Computed values

With GGA-PBEsol, we obtain for TiV$_3$C$_3$ [R3m] a volume of 10.0 A^3/atom.
With PET-OMat-S+D3(BJ) (machine-learned potential), we obtain for InGaAlSe$_3$ [Cm] a lowest zone-centre optic mode frequency (negative when imaginary) of 41.87 cm-1.